First-principles data

crystal & space group & system & observed & theory & remark & result \\
\hline
L12 Ni3Fe & Pm-3m, No. 221 & - & ordered moment = 3.1 μB (single crystal, for Fe, 300 K, atomically ordered, neutron scattering) & optB88-vdW & - & DOS near EF (about ±0.4 eV) 0.866 states/eV per atom; spin polarisation of the electronic states near the Fermi level -58.36 %; maximum site-projected spin moment 2.769 μB \\
tetragonal As5 Ca8 Se1 & I-4, No. 82 & neutral carbon interstitial (C_i), 28-atom supercell, elemental reference states & - & r²SCAN & - & formation energy 2.38 eV \\
tetragonal intermetallic TaPd5Al & P4/mmm, No. 123 & vanadium on the tantalum site, 1 of 4 replaced & - & PBEsol+DMFT & - & maximum long-time d-shell magnetic moment in the paramagnetic phase 2.505 μB; largest instantaneous d-shell magnetic moment 2.829 μB \\
orthorhombic intermetallic WRh3(100) surface & Pmmn, No. 59 & t_film = 4.3 Å & - & r²SCAN & - & computed energy band gap 0.00 eV \\
orthorhombic intermetallic V3Cr(010) surface & Immm, No. 71 & t_film = 4.1 Å & - & GGA-PBEsol & - & DOS near EF (about ±0.2 eV) 1.547 states/eV per atom \\
K2InBiCl6 & R3 & neutral K vacancy (site 2 of 2), 30-atom cell & - & r2SCAN+rVV10 & doubtful: the moment doesn't fit the electron count, so bands are partly filled on this k-mesh & net spin magnetisation per cell 0.778 μB; maximum site-projected spin moment 0.263 μB \\
AuAg2In & P4/mmm & Hg substituting for In, 1 in 8 & - & r2SCAN+SOC & - & DOS near EF (about ±0.4 eV) 0.304 states/eV per atom \\
Ti6PtSn & Pm-3 & neutral Pt vacancy, 32-atom cell & - & rev-vdW-DF2 & - & DOS near EF (about ±0.4 eV) 1.278 states/eV per atom \\
Mg2Au4AgZn & P4/mmm & - & - & HSE & - & DOS near EF (about ±0.4 eV) 0.235 states/eV per atom \\
cubic intermetallic Pt2InGa3 & Pn-3m, No. 224 & - & - & PET-OMat-S (machine-learned potential) & - & arithmetic mean of the Voigt and Reuss shear moduli 21.97 GPa; Young's modulus (Voigt–Reuss–Hill average) 60.52 GPa; highest zone-center phonon frequency of the computed cell 188.5 cm⁻¹; mixing energy relative to PtIn2 and PtGa2 in the Fm-3m structure 48.37 meV per atom; Poisson's ratio (Voigt–Reuss–Hill average) 0.378; speed of sound (longitudinal, polycrystalline) 3.321 km s⁻¹ \\
InBiS & C2/m & sheet, 1 layer & - & r2SCAN+D3(BJ) & - & computed energy band gap 1.56 eV \\
orthorhombic intermetallic Ca2MgCu3Sn4 & C222, No. 21 & - & - & AM05 & - & DOS near EF (about ±0.4 eV) 0.357 states/eV per atom \\
BaRu2BP & I4mm & - & - & GGA-PBEsol & - & lowest zone-center optical phonon frequency (negative if imaginary) 80.36 cm⁻¹ \\
CoNi3Cu2 & P4mm & (110) surface, 3.5 Å film & - & HSE & doubtful: it includes the strain energy of another functional's geometry & surface energy per unit area 1.40 J/m^2 \\
La5In2As & I4/mcm & Sn substituting for As, 1 in 4 & - & GGA-PBEsol & - & DOS near EF (about ±0.4 eV) 0.991 states/eV per atom \\
cubic N12 P6 S1 Zn4 & I-43m, No. 217 & tin on the phosphorus site (Sn_P), 1 of 12 replaced & - & r²SCAN & - & net spin magnetisation per cell 1 μB; maximum site-projected spin moment 0.068 μB \\
V3CoNi2Si3 & P3m1 & neutral Si-on-Ni antisite (next to 1 Si and 7 V), 36-atom cell, from the pure elements & - & r²SCAN & - & formation energy -1.21 eV \\
trigonal Pb1 Se2 Sn2 Te1 & P3m1, No. 156 & - & - & HSE & - & computed largest gap near EF 0.432 eV; computed energy of the lowest unoccupied state relative to the highest occupied state 0.432 eV \\
tetragonal yttrium silver selenide (YAgSe2) & P-42_1m, No. 113 & (100) slab, t_film = 13.2 Å & - & GGA-PBEsol & - & surface energy per unit area 0.59 J/m^2 \\
cubic intermetallic HfFe5 & F-43m, No. 216 & - & - & HSE12s & - & volume per atom 14.5 Å³/atom \\
tetragonal Ag1 In2 Sb1 Te2 & I-4m2, No. 119 & - & - & PET-OMat-S (machine-learned potential) & - & volume per atom 35.6 Å³/atom \\
orthorhombic plutonium ruthenium boride (PuRuB4) & Cmmm, No. 65 & scandium on the plutonium site (Sc_Pu), 1 of 4 replaced & - & r²SCAN & not the ground state & DOS near EF (about ±0.4 eV) 0.329 states/eV per atom; spin polarisation of the electronic states near the Fermi level 37.13 %; net spin magnetisation per cell 14.1 μB; maximum site-projected spin moment 4.266 μB \\
orthorhombic cadmium mercury oxide (Cd3HgO4) & Pmn2_1, No. 31 & (010) slab, t_film = 12.7 Å & - & HISS & - & ionization energy 6.99 eV \\
InP & - & (110) film, about 10 Å thick, with Sb for the outermost P & - & r2SCAN+rVV10 & - & electron affinity 3.98 eV \\